Computed values

Within LAK on r2SCAN geometries, an O atom (neighbours Ga at 1.96 Å (which has 4 O), Ga at 1.97 Å (4 O), Zn at 2.07 Å (3 O), Zn at 2.07 Å (4 O); 1.94 Å from the defect) at an O vacancy holding one H (charge +1; as H on metal; the missing O was bonded to 1 In, 1 Ga and 1 Zn; nearest metals Zn at 1.8 Å, Ga at 2.2 Å, In at 2.2 Å, Ga at 3.2 Å and Zn at 3.7 Å) in reduced-density amorphous InGaZnO₄ (ρ = 4.75 g cm⁻³) (remark: such values missed their lab check; a learned potential made the glass) is found to have a quadrupole coupling C_Q of ¹⁷O of -1.98 MHz and a field-gradient asymmetry η of 0.59.